Within PBE0-D3(BJ), gaseous BMe2(NHEt) is found to have a B-C bond distance, center to ligand of 1.577 Å, a B-N bond distance, center to ligand of 1.399 Å, a q(B) of the central atom, IAO of 0.34 e and an atoms-in-molecules (AIM) charge of the central B atom of 2.06 e. gaseous BMe3 (name: trimethylborane) was studied in ωB97X-D3(BJ), where its center-to-ligand B-C separation equals 1.577 Å and its ∠C–B–C equals 120 degrees. Within PBE0-D3(BJ), gaseous BMe2(OSiMe3) is found to have a B-C bond distance, center to ligand of 1.579 Å, a B-O bond distance, center to ligand of 1.359 Å, a q(B) of the central atom, IAO of 0.50 e and an atoms-in-molecules (AIM) charge of the central B atom of 2.14 e. Within ωB97X-D3(BJ), gaseous BMe2Br (name: bromodimethylborane) is found to have a center-to-ligand B-C separation of 1.561 Å, an internuclear separation R(B–Br) of 1.935 Å, a Br–B–C interatomic angle of 118 degrees and a ∠C–B–C of 124 degrees. the gas-phase Al(C2H5)3 + BH3 ligand-exchange product complex before dissociation into AlH(C2H5)2 and BH2CH2CH3 (multiplicity: singlet) was studied in ωB97X-D3(BJ), where its B-C bond distance (bond that forms during the reaction) equals 1.60 Å and its Mayer bond order for the boron–carbon bond established in the course of the reaction equals 1.11. gaseous B(CF3)3⁻ (doublet, anion of: tris(trifluoromethyl)borane) was studied in ωB97X-D3(BJ), where its center-to-ligand B-C separation equals 1.595 Å and its ∠C–B–C equals 119 degrees. gaseous BMe2(O2CH)⁻ (doublet, anion of: (formato)dimethylborane) was studied in ωB97X-D3(BJ) (remark: the ion is at best metastable), where its center-to-ligand B-C separation equals 1.623 Å, its center-to-ligand B-O separation equals 1.547 Å, its ∠C–B–C equals 115 degrees, its narrowest C–B–O angle equals 112 degrees, its max. bond angle C-B-O equals 114 degrees and its ∠O–B–O equals 87 degrees. gaseous BMe(AsH3)⁻ (doublet, anion of: (arsine)(methyl)boron) was studied in ωB97X-D3(BJ) (remark: the ion is at best metastable), where its internuclear separation R(B–C) equals 1.606 Å, its internuclear separation R(B–As) equals 2.155 Å and its As–B–C interatomic angle equals 109 degrees. Within ωB97X-D3(BJ), the activated complex through which Rh(CH2CHCH2)3 and BH3 exchange ligands in the gas phase to form RhH(CH2CHCH2)2 and BH2CH2CHCH2 (step 1 of 2 on the singlet surface) is found to have a B-C bond distance (bond that forms during the reaction) of 2.01 Å and a Mayer bond order for the boron–carbon bond established in the course of the reaction of 0.49. Within PBE0-D3(BJ), gaseous [BMe2(NMe2)]2 is found to have a B-C bond distance, center to ligand of 1.608 Å, a B-N bond distance, center to ligand of 1.632 Å, a q(B) of the central atom, IAO of 0.26 e, an atoms-in-molecules (AIM) charge of the central B atom of 2.02 e and a central atom–central atom distance of 2.254 Å. Within PBE0-D3(BJ), gaseous [BMe2(OEt)]2 is found to have a B-C bond distance, center to ligand of 1.592 Å, a B-O bond distance, center to ligand of 1.562 Å, a q(B) of the central atom, IAO of 0.41 e, an atoms-in-molecules (AIM) charge of the central B atom of 2.12 e and a central atom–central atom distance of 2.261 Å. Within ωB97X-D3(BJ), the activated complex through which Ti(CH3)Cl3 and BH3 exchange ligands in the gas phase to form TiHCl3 and BH2CH3 (reaction path with spin multiplicity 1) is found to have a length of the developing boron–carbon bond of 2.70 Å and a Mayer bond order of the incipient B···C bond of 0.09. Within PBE0-D3(BJ), gaseous [B(tBu)3]2 is found to have a B-C bond distance, center to ligand of 1.626 Å, a q(B) of the central atom, IAO of 0.33 e, an atoms-in-molecules (AIM) charge of the central B atom of 1.87 e and a central atom–central atom distance of 5.410 Å. gaseous BMe2(SMe)⁺ (doublet, cation of: (methanethiolato)dimethylborane) was studied in ωB97X-D3(BJ), where its center-to-ligand B-C separation equals 1.545 Å, its internuclear separation R(B–S) equals 1.913 Å, its ∠C–B–C equals 130 degrees and its C–B–S interatomic angle equals 115 degrees. Within ωB97X-D3(BJ), gaseous BMeI⁺ (singlet, cation of: iodo(methyl)boron) is found to have an internuclear separation R(B–C) of 1.488 Å, an internuclear separation R(B–I) of 1.959 Å and a C–B–I interatomic angle of 180 degrees. the first-order saddle point on the gas-phase protolysis pathway from B(CH3)3 + HCl to BCl(CH3)2 + CH4 (reaction path with spin multiplicity 1) was studied in ωB97X-D3(BJ), where its interatomic distance R(B-C) of the cleaving bond equals 1.73 Å, its Mayer bond order of the scissile boron–carbon bond equals 0.81, its interatomic distance R(H-Cl) of the cleaving bond equals 1.54 Å, its Mayer bond order of the scissile hydrogen–chlorine bond equals 0.48, its length of the developing boron–chlorine bond equals 2.23 Å and its Mayer bond order of the incipient B···Cl bond equals 0.56. gaseous BMe(NEt2) (name: (diethylamido)(methyl)boron) was studied in ωB97X-D3(BJ), where its center-to-ligand B-C separation equals 1.571 Å, its internuclear separation R(B–N) equals 1.384 Å and its C–B–N interatomic angle equals 130 degrees. gaseous BMe2(NiPr2) was studied in PBE0-D3(BJ), where its B-C bond distance, center to ligand equals 1.591 Å, its B-N bond distance, center to ligand equals 1.407 Å, its q(B) of the central atom, IAO equals 0.30 e and its atoms-in-molecules (AIM) charge of the central B atom equals 2.05 e.